Calculated properties

CrFeSb2(10-10) slab (P-3m1), film 13.6 angstroms in thickness / DFT (PBEsol) / electronic density of states near the Fermi level (within about 0.2 eV) 0.934 states/eV per atom / spin polarization near E_F 2.01 % / maximum local spin moment 2.887 Bohr magnetons
Ga2TeSe (P-3m1) / PET-OMAD-S+D3(BJ) (machine-learned potential) / K_0 36 GPa
TaMoS4 (Pm), atomically thin sheet, 1-layer slab / r2SCAN+rVV10 / electronic density of states near the Fermi level (within about 0.2 eV) 0.402 states/eV per atom
Si2GeSn (P-4m2), As substituting for Sn, 1 in 8 / SevenNet-0 (machine-learned potential) / substitution energy -0.35 eV
HfPtSe3Te, atomically thin sheet / r2SCAN meta-GGA (remark: doubtful) / electronic density of states near the Fermi level (within about 0.4 eV) 0.140 states/eV per atom
FeB-type TiSi (Pnma), Mg substitutional on Ti (Mg_Ti), 25% Mg substitution / DFT-LDA / a 6.732 Å / b lattice parameter 3.568 Å / cell length c 4.969 Å / mean dopant–neighbour distance over the 7 closest atoms 2.679 Å / volume change per atom 4.955 %
Y8BiSb3S6 (P-6m2) / PET-OMat-S (machine-learned potential) / volume per atom 28.0 Å^3/atom
TiNbN2(11-20) slab (P3m1), film 4.8 angstroms in thickness / SevenNet-l3i5 (machine-learned potential) / surface energy 1.13 J/m²
AuGa(100) slab (Pnma), film 15.5 angstroms in thickness / DFT (PBE) / work function Φ 4.34 eV
InGa5Te6 (Cm), atomically thin sheet, 1-layer slab / PBE+D3(BJ) / ΔH_f -0.22 eV per atom
BaRu2P2(101) slab (I4/mmm), film 7.6 angstroms in thickness / DFT (PBE) / work function Φ 4.25 eV
BaGa2As2(010) slab (P21/c), film 15.2 angstroms in thickness / DFT (PBE) / surface energy 0.75 J/m²